Hf2ZrIn3, (010) film, about 13 Å thick ({110} on the underlying tetragonal axes), with Cd for the outermost In by optB88-vdW -> density of states within about 0.2 eV of the Fermi level 0.879 states/eV per atom
SrMg4Ag2 [P42/mnm], (001) surface, 9.1 Å film by r2SCAN -> mean distance to the nearest neighbour 2.861 Å, distance between the film's outermost nuclei 6.736 Å, shortest distance between two atoms 2.768 Å
Ba2SrCaTe4 [P2/m, No. 10] by HSE06 -> hole mass (harmonic mean over directions) 0.405 m_e
FePd3Ni2 [P2/m, No. 10] by r2SCAN -> magnetic moment 1.02 μB per atom
LaAuO (101) surface [P4/nmm, No. 129], 10.6 Å film by AM05 (remark: doubtful: it includes the strain energy of another functional's geometry) -> surface energy 0.70 J/m²
K5CoPoO2 [P4/mmm, No. 123], substitutional Te impurity at the Po site, 1 in 4 by EV93 -> net spin moment of the cell 8.001 μB, largest spin moment on one atom 1.802 μB
YRhZn [P31m, No. 157], neutral Rh antisite on the Y site, 27-atom cell by r2SCAN+SOC -> density of states within about 0.4 eV of the Fermi level 0.464 states/eV per atom
Hf2IrAl8 [P4/mmm, No. 123], neutral interstitial C atom, 33-atom cell, from the pure elements by PBEsol -> formation energy 0.67 eV
TlBi2Cl7 [P-1], neutral Cl vacancy (site 2 of 7), 40-atom cell by PBEsol -> net spin moment of the cell 1 μB, largest spin moment on one atom 0.352 μB
ilmenite NiTiO3 [R-3], Hf substituting for Ni, 1 in 8 by rVV10+U (remark: not the ground state) -> calculated widest gap near the Fermi level 2.787 eV, calculated gap between filled and empty levels 0.000 eV
Mg3RhCu2 [P4/mmm] by r2SCAN+SOC -> density of states within about 0.2 eV of the Fermi level 0.318 states/eV per atom
Cr2CoGe [F-43m, No. 216] by LDA (remark: doubtful) -> density of states within about 0.4 eV of the Fermi level 1.025 states/eV per atom, spin polarisation near the Fermi level 53.82 %, largest spin moment on one atom 1.279 μB
LaYNi2Ge4 [Amm2], (110) surface, 4.4 Å film by r2SCAN -> surface energy 1.28 J/m²
Hg2ZnCd3S2Se4 [P1, No. 1] by Stillinger-Weber (force field) -> volume 26.0 Å³ per atom
Zr3Ta2WC6 [P1, No. 1], neutral C self-interstitial, 36-atom cell by r2SCAN -> density of states within about 0.4 eV of the Fermi level 0.270 states/eV per atom
MgPb2S2Se (11-20) surface [P-3m1, No. 164], 8.1 Å film by LDA (remark: doubtful: it includes the strain energy of another functional's geometry) -> surface energy 0.52 J/m²
Ni6Ag2Co3CuSn4 [Cm, No. 8] by PET-OMat-S (machine-learned potential) -> bulk modulus 137 GPa
MnIrCoGe [F-43m, No. 216] by r2SCAN -> lattice constant a 5.924 Å
Zr3Se2Te4 [P-3m1, No. 164] by rVV10 -> density of states within about 0.4 eV of the Fermi level 0.325 states/eV per atom
PdBiSe [P213], Pt substituting for Pd, 1 in 8 by PBEsol -> density of states within about 0.4 eV of the Fermi level 0.414 states/eV per atom
Sc3Ru3Ge2Si (10-10) surface [P-62m, No. 189], 12.0 Å film by r2SCAN+SOC (remark: doubtful: it includes the strain energy of another functional's geometry) -> surface energy 2.08 J/m²
KCd2Zn2As3 [R-3m, No. 166] by HSE06 -> calculated smallest direct gap 0.507 eV
Nb4V2C3 (10-10) surface [P31m, No. 157], 13.7 Å film by HSE06 -> density of states within about 0.2 eV of the Fermi level 0.389 states/eV per atom
La3Rh2Pt7 [C2/m, No. 12], neutral Rh monovacancy, 36-atom cell by optB88-vdW -> density of states within about 0.4 eV of the Fermi level 0.738 states/eV per atom
Cs2NaTiCl6, (110) film, about 11 Å thick by r2SCAN -> electron affinity 4.24 eV
Mn2CrCGe [I4/mcm], (100) surface, 10.4 Å film by PBEsol -> mean distance to the nearest neighbour 1.997 Å, distance between the film's outermost nuclei 9.424 Å, shortest distance between two atoms 1.822 Å
GeSiC (100) surface [I-4m2, No. 119], 10.0 Å film by HSE06 -> calculated band gap 0.00 eV
Mo5Sb4 [I4/m], Sn substituting for Sb, 1 in 12 by r2SCAN -> substitution energy 0.22 eV
Rh4PtGa5 (110) surface [P4/mmm, No. 123], 8.3 Å film by HSEsol -> calculated band gap 0.00 eV
AuAsTe [Pca2_1, No. 29], neutral Au antisite on the As site, 24-atom cell, from the pure elements by rVV10 -> formation energy 0.96 eV
LaAuIn5 [P4/mmm, No. 123] by r2SCAN -> density of states within about 0.4 eV of the Fermi level 0.418 states/eV per atom
scheelite-type CsTcO4 [I4_1/a, No. 88] by rSCAN (remark: doubtful: it includes the strain energy of another functional's geometry) -> formation energy -1.86 eV per atom